Computed values

OH-terminated bixbyite In$_{2}$O$_{3}$(111) with a bridging OH density of 3.4 nm⁻², In atom (in C2H6In; bonded to 2 C, and to 2 O of the surface) of the adsorbed product of the step O-H* + InMe3 → O-InMe2* + CH4, surface concentration Γ = 0.56 nm⁻² by PBEsol ΔSCF on r2SCAN+rVV10 geometries (remark: its lab check passed, but had no case like this; its calibration, in a metal, may not carry over; the product may have lower forms) -> E$_{B}$(In 3d5/2) (adsorbate-free surface E$_{vac}$ = 0, calibrated to one experimental line) 448.73 eV